Simulation summary

Crystal & Case & Theory & Remark & Result \\
\hline
W monovacancy in a-W$_2$C & mean over sites & RPBE on r2SCAN geometries & not checked against measurements; a learned potential made the glass; sites were chosen for an easy hop of the host's atom & formation energy (against bulk W) 1.10 eV \\
Ni(PF3)3 adsorbed on Ni/Si-terminated NiSi(111) precovered with 13.0 Si per nm² & 1.54 nm² cell & r2SCAN+rVV10//rev-vdW-DF2 & the same calculation in rev-vdW-DF2 missed its lab check on clean surfaces; the search may have missed a lower arrangement of the layer & formation energy (against Ni(s), HF(g), PH3(g) and H2(g)) -7.47 eV; change in adsorption energy from the clean surface (positive if weaker) 0.23 eV \\
N_O in amorphous In-Ga-Zn-O (In:Ga:Zn = 5:1:6) & at an O site originally bonded to In at 1.99 Å, In at 2.19 Å, In at 2.20 Å, In at 2.24 Å, Fermi level at the conduction band minimum, against ½N2 and ½O2 & DFT (r2SCAN) & a learned potential made the glass; not checked against measurements, and a related check on crystals missed; one site in one model & formation energy (charge +1) 5.25 eV; formation energy (charge -1) 3.69 eV \\
an interstitial N2 molecule in amorphous In-Ga-Zn oxide (In:Ga:Zn = 3:1:2) & at a site beside a void where it rests at charge 0 as an N2 molecule, with N bonded to Zn at 2.18 Å, and N bonded to Zn at 2.28 Å, Fermi level at the conduction band minimum, against N2 gas & HISS & a learned potential made the glass; not checked against measurements; without dispersion; one site in one model & formation energy (charge 0) 1.23 eV \\
interstitial H near the interface of pseudomorphic Si0.5Ge0.5 on Si(001) & 4.1 Å into the Si from interface 1, bonded to 2 Si at charge +1, bonded to 1 Si at charge -1, Fermi level at the VBM of Si0.5Ge0.5, against H2 molecules & hybrid DFT (HSE06) & one site in one model; not checked against measurements & formation energy (charge +1) 1.38 eV; formation energy (charge 0) 1.78 eV; formation energy (charge -1) 1.91 eV \\
an interstitial N2 molecule in amorphous In-Zn oxide (In:Zn = 1:2) & at a site beside a void where it rests at charge 0 as an N2 molecule, with N bonded to no metal, and N bonded to no metal, Fermi level at the conduction band minimum, against N2 gas & DD-PBE0 & a learned potential made the glass; not checked against measurements; without dispersion; one site in one model & formation energy (charge 0) 1.10 eV \\
Si$_2$ adsorbed on the Si-terminated C54 TiSi$_2$(111) surface & - & optB88-vdW//rev-vdW-DF2 & the same calculation in rev-vdW-DF2 missed its lab check & formation energy (against SiH4(g) and H2(g)) -0.08 eV \\
BN on Al-terminated RuAl(100) & - & optB88-vdW//rev-vdW-DF2 & the same calculation in rev-vdW-DF2 missed its lab check & formation energy (against BH3(g), NH3(g) and H2(g)) -0.56 eV \\
SiI2N(C(CH3)(NCH(CH3)2))(CH(CH3)2) adsorbed on Ni-terminated δ-Ni2Si(100) (axes b < a < c) & - & optB88-vdW//rev-vdW-DF2 & the same calculation in rev-vdW-DF2 missed its lab check & formation energy (against CH4(g), NH3(g), SiH4(g), HI(g) and H2(g)) 1.87 eV \\
CH$_3$CH$_2$CHC adsorbed on the Al/Ir-terminated IrAl(110) surface & - & optB88-vdW//rev-vdW-DF2 & the same calculation in rev-vdW-DF2 missed its lab check & formation energy (against CH4(g) and H2(g)) 3.25 eV \\
CCHCHCO on the (211) surface of iridium & - & optB88-vdW//rev-vdW-DF2 & the same calculation in rev-vdW-DF2 missed its lab check & formation energy (against CH4(g), H2O(g) and H2(g)) 3.67 eV \\
hydrogen interstitial close to the amorphous Al$_2$O$_3$/amorphous InGaZn$_4$O$_7$ interface & 1.7 Å into the amorphous InGaZn4O7 from interface 2, bonded to 1 O at charge +1, bonded to 2 Zn at charge -1, Fermi level at the VBM of amorphous InGaZn4O7, against H2 molecules & hybrid DFT (HSE06) & one site in one model; not checked against measurements & formation energy (charge 0) 2.46 eV; formation energy (charge -1) 3.94 eV \\